HSE run on ordered Hf₀.₅Zr₀.₅O₂ [#7], (C_{O}–Sc_{Hf}) defect complex, chemically ordered alloy, most stable configuration at every charge state (remark: not checked against measurements) finished: change in formation energy at a hydrostatic volume change of -1.5% (charge -1, Fermi level at the valence band top) = 135 meV, change in formation energy at a hydrostatic volume change of +1.5% (charge -1, Fermi level at the valence band top) = -139 meV, change in formation energy at -2% biaxial strain in the (001) plane (charge -1, Fermi level at the valence band top) = 78 meV, change in formation energy at +2% biaxial strain in the (001) plane (charge -1, Fermi level at the valence band top) = -173 meV, change in formation energy at -1% strain under uniaxial stress along [100] (charge -1, Fermi level at the valence band top) = -89 meV, change in formation energy at +1% strain under uniaxial stress along [100] (charge -1, Fermi level at the valence band top) = 73 meV
HSE run on monoclinic HfO₂ [#14], (Sr_{Hf}–Cuᵢ) defect complex, most favourable atomic arrangement for each defect charge (remark: the supercell may bias an open shell's anisotropy; not checked against measurements) finished: change in formation energy at a hydrostatic volume change of -1.5% (charge 0) = 386 meV, change in formation energy at a hydrostatic volume change of +1.5% (charge 0) = -384 meV, change in formation energy at -2% biaxial strain in the (001) plane (charge 0) = 781 meV, change in formation energy at +2% biaxial strain in the (001) plane (charge 0) = -749 meV, change in formation energy at -1% strain under uniaxial stress along [100] (charge 0) = 192 meV, change in formation energy at +1% strain under uniaxial stress along [100] (charge 0) = -197 meV